Calculated properties

optB88-vdW//r2SCAN+rVV10 gives H2 adsorbed on surface-methylated a-SiO<sub>2</sub> mimicking SiOCH (per nm²: 2.8 Si-CH<sub>3</sub>, 1.4 OH) with O-MoOF<sub>3</sub>* grafted by reaction of MoOF<sub>4</sub> at O-H* (byproduct HF) (slab cell with a surface area of 1.45 nm²) (remark: not checked against measurements; one patch of a glass that a learned potential made; the reference surface relaxed to a lower form; the slab may have a lower form) a ΔE<sub>ads</sub> for the molecularly adsorbed state (negative = stable) of -0.11 eV.